DFT results

Calculations on rhombohedral Mg4SnS4Te in R3m with PBEsol yield an elastic stiffness coefficient c13 of 43.79 GPa, an elastic stiffness coefficient c33 of 121.4 GPa, an elastic stiffness coefficient c44 of 44.13 GPa, a Poisson's ratio ν_H in the Hill approximation of 0.256, a longitudinal wave velocity of the polycrystalline aggregate of 5.538 km/s and an aggregate shear-wave velocity V_S of 3.171 km/s.
With r2SCAN-L, we obtain for rhombohedral Cd6ZnTe7 in R3m (remark: doubtful: it includes the strain energy of another functional's geometry) a heat of formation of -0.52 eV/atom.
Calculations on Ti2W3 in R-3m (+3% biaxial strain in the (0001) plane) with r2SCAN yield an a of 4.619 Å, a cell length c of 13.31 Å, a ρ_calc of 13.11 g/cc, a mean NN distance of 2.632 Å, a shortest bond length from W to its first coordination sphere of 2.570 Å and a longest W bond length in the first coordination shell of 2.825 Å.
Calculations on rhombohedral Ni2Ag3 in R-3m with r2SCAN+rVV10 yield a heat of formation of 0.28 eV/atom.
Calculations on CdZnGe2Bi4 in I-4 (-4.5% biaxial strain in the (001) plane) with optB88-vdW yield a volume of 34.1 Å³/atom.
Calculations on Al4P3As in Pmm2 with LAK yield a computed bandgap of 2.11 eV.
Calculations on orthorhombic La3Cd2Sn2 in Immm with MACE-MPA-0 (machine-learned potential) yield a heat of formation of -0.58 eV/atom.
With r2SCAN+D3(BJ), we obtain for tetragonal Cd5OS4 in I-4m2 a computed bandgap of 1.21 eV.